Calculated properties

aluminum tantalate [Cmc2₁, no. 36], ε = +3% along [001], all other strain components zero | GGA-PBE (remark: doubtful) | electron effective mass 0.67 m_e
KLiSnN₂ [P4̄m2, no. 115], (100) biaxial strain, ε = -1% | GGA-PBEsol | electron effective mass 0.20 m_e